First-principles data

formula	space group	case	functional	remark	result	observed
cesium manganese bromide	P63/mmc	-	SOGGA	not the ground state	max. atomic spin moment ms 4.366 μB	ordered moment 3.5 μB (CsNiCl3 type, for Mn, 4.5 K)
Sc2Ni8ZnAu	P-4m2	1/1 superlattice	r2SCAN meta-GGA	-	cell volume per atom 12.7 Å3/atom	-